Formula, Space group, Functional, Heat of formation [eV per atom]
YCu3O3, Im-3, r2SCAN+U, -1.72